{"compound": "am-SiO2 with a surface concentration of 4.1 Si-CH3 moieties per nm²", "system": "C atom (in a molecule with no bond to the surface; bonded to 2 H, C and P) of intact adsorbed BuPO3H2, coverage 0.69 per nm²", "method": "PBEsol ΔSCF on r2SCAN+rVV10 geometries", "remark": "its lab check passed, but had no case like this; one small patch, and a learned potential made the glass", "carbon 1s ionisation energy referred to the adsorbate-free surface's vacuum level after calibration against a single measured line [eV]": 289.78}